DFT results

| Compound | Space group | Functional | Atomic volume [Å³ per atom] |
|---|---|---|---|
| Al₃GaO₆ | Pna2₁ | DFT-r2SCAN | 9 |
| Cs2Ga2TeSe3 | P1 | DFT-r2SCAN | 37 |
| Ag₄Bi₄Ca₄ClGe₄H₃O₃Se₁₄ | P1̄ | r2SCAN+rVV10 | 22 |
| Ni2GeAs | R-3m | r2SCAN+rVV10 | 15 |